Computed values

- α-cristobalite SiO2(101) with 4.9 single silanols per nm², surface O atom (bonded to Si, and to W of the adsorbate; 0.4 Å below the adsorbate-free surface's top heavy atom) beside the adsorbed product of the step O-H* + WCl5 → O-WCl4* + HCl, coverage 0.61 per nm²: r2SCAN on r2SCAN+rVV10 geometries (remark: the product may have lower forms) Bader charge of O (ground state) -1.25 e, Bader charge of O (with the core hole, counting its charge) -0.78 e